| Formula | Space group | Functional | Elastic modulus C$_{44}$ [GPa] | Polycrystalline Poisson's ratio ν (Hill average) | Isotropic aggregate V$_{P}$ [km/s] | Transverse wave speed c$_{T}$ in a polycrystalline solid [km/s] | Debye temperature from elastic constants [K] |
|---|---|---|---|---|---|---|---|
| MnCu$_{14}$Al | P4/mmm | SevenNet-l3i5 (machine-learned potential) | 56.23 | 0.389 | 4.881 | 2.084 | 304.8 |